Computed values

r2SCAN meta-GGA predicts that LaRh4Be6 (P-6m2) has a net magnetic moment of 0.0 μB/atom.
DFT (PBE) gives PdIn2Sn2 (P4bm) (wavelength: 532, thickness: 10) a least plasma energy over polarisations of 5.63 eV, a reflectance at 532 nm of 77 %, a plasmonic quality −ε1/ε2 at 532 nm of 1.26, a lightness L* of 91, a redness a* of 0.00 and a yellowness b* of 2.
DD-RSH-CAM with spin-orbit coupling predicts that ZnIBr (I212121) has a computed excess of the least direct gap over the band gap by DD-RSH-CAM of 0.00 eV.
HSE06 hybrid DFT gives Tl2WO4 (P-3m1) a net magnetic moment of 0.0 μB/atom.
DFT (PBEsol) gives YSeS (P4/nmm) a net magnetic moment of 0.0 μB/atom.
r2SCAN+rVV10 gives ψ-Au3In2 a formation energy of -0.2 eV/atom.
DFT (PBEsol) predicts that CsPd2H (Fd-3m) has a formation energy of -0.2 eV/atom.
r2SCAN+rVV10 predicts that CsBi3S5 (Pnma) (remark: without LO-TO splitting) has a highest zone-center phonon frequency of 315 cm-1.
r2SCAN meta-GGA predicts that HfMoGe (P-62m) has a computed band gap of 0.0 eV.
r2SCAN meta-GGA predicts that Na3Ti2Si2O8(PO4) (Cc) has a bulk modulus of 109 GPa.
r2SCAN+rVV10 gives Na2SnO2 (P21/c) a volume of 16 Å³/atom.
r2SCAN meta-GGA gives Nb2Pd2Ga (I4/mmm) a formation energy of -0.4 eV/atom.
a learned potential, quasi-harmonic to first order, on a structure that the potential relaxed and DFT didn't gives LaRu4Ir4Ga8 (I4/mmm) a mean linear thermal expansion at 300 K by a learned potential of 9.6 10⁻⁶/K, a mean linear thermal expansion from 300 to 1000 K by a learned potential of 9.9 10⁻⁶/K, a mean Grüneisen parameter at 300 K by a learned potential of 2.10, a thermal pressure coefficient at 300 K by a learned potential of 5.44 MPa/K, a thermal expansion along a at 300 K by a learned potential of 9.0 10⁻⁶/K and a thermal expansion along b at 300 K by a learned potential of 9.0 10⁻⁶/K.
r2SCAN+rVV10 predicts that RaPdPb (P213) has a computed band gap of 0.0 eV.
r2SCAN meta-GGA predicts that Pd5HgSe (P4/mmm) has a net magnetic moment of 0.0 μB/atom.
r2SCAN+rVV10 gives Ba2AgAuP2 (P-6m2) a formation energy of -1.0 eV/atom.